Simulation summary

## monoclinic hafnium(IV) oxide, scandium-copper pair (Sc_{Hf}–Cu_{i}), total magnetic moment 1 μB for q = +1 and 0 μB for q = 0
HSE06 results
remark: such values missed their lab check
emission FWHM at 0 K for electron capture in charge state +1: 0.45 eV

## interstitial oxygen in amorphous indium gallium zinc oxide (In:Ga:Zn = 1:4:1), where, in charge state 0, a peroxide bond joins an O lying 1.92 and 1.95 Å from two Ga atoms to an O lying 2.03 Å from Ga and 2.06 Å from Zn
DD-PBE0 results
remark: a learned potential made the glass; not checked against measurements, and a related check on crystals missed; a single hole may be bound too weakly; one site in one model; includes a lasting rearrangement of the glass
effective correlation energy U: -0.81 eV

## zincite (zinc monoxide), silver-magnesium pair (Ag_{Zn}–Mg_{Zn}), charge 0, spin 1/2, about C1 symmetry, nucleus: Ag with 4 O at 2.08 to 2.29 Å, part of the defect and with the most spin
HSE06 results
remark: transition-metal guests' couplings missed their lab check; the orbital term is left out, and may be large
¹⁰⁷Ag HFC tensor eigenvalue with the smallest absolute value: 6.35 MHz
intermediate-magnitude principal value of the ¹⁰⁷Ag hyperfine tensor: 70.8 MHz
¹⁰⁷Ag A-tensor principal component (largest in magnitude): 99.8 MHz
core-polarization part of the isotropic ¹⁰⁷Ag hyperfine coupling: 16.4 MHz

## gaseous Sn(iPr)(NMe2), name: (dimethylamido)(isopropyl)tin
G0W0@ωB97X-D3(BJ)//ωB97X-D3(BJ) results
vertical ionization energy from occupied level 1 (counted from the HOMO, degenerate levels as one): 7.8 eV

## α-Al2O3 (space group R-3c), C on O's site next to Mg on Al's site, charge 0, spin 1/2, about C1 symmetry, nucleus: O with 3 Al at 1.82 to 2.06 Å and 1 Mg at 2.05 Å, 2.54 Å from the atom with the most spin
HSE06 results
p contribution to the site's PAW-sphere spin magnetisation: 0.044 electrons

## diamond(100)-(2×1), with one H on each dimer atom, after replacing 7.9 H per nm² by F, removal of one surface atom as CF2(g), simulation cell with a 1.01 nm² cross-section parallel to the surface
rev-vdW-DF2//r2SCAN+rVV10 results
remark: not checked against measurements; an upper bound
energy cost of removal at the easiest site found, with any ligands abstracted from the surface: 8.39 eV

## nickel disilicide (space group Fm-3m), Mo impurity, Δμ_i ≤ 0 and vacancy E_f ≥ 0 as the only bounds on the rich limits, no limits from other compounds
PBEsol on r2SCAN geometries results
remark: not checked against measurements; this route is in doubt
Ni-rich equilibrium activation enthalpy of interstitial diffusion, with its most stable site as the zero of energy: 5.45 eV
Si-rich equilibrium activation enthalpy of interstitial diffusion, with its most stable site as the zero of energy: 5.45 eV

## bixbyite In2O3 (space group Ia-3), Mg on In's site next to Si on In's site, charge +1, spin 1/2, on the In site with 6 O at a mean 2.18 Å and the In site with 6 O at a mean 2.19 Å, about C1 symmetry, nucleus: Mg with 5 O at 2.06 to 2.15 Å, part of the defect, 2.13 Å from the atom with the most spin
HSE06 results
remark: a lower, rearranged state exists; the isotropic part lacks core polarization
smallest-magnitude principal value of the ²⁵Mg hyperfine tensor: 1.80 MHz
²⁵Mg principal hyperfine coupling constant of intermediate magnitude: 2.60 MHz
magnesium-25 hyperfine interaction along the principal axis of strongest coupling: 2.62 MHz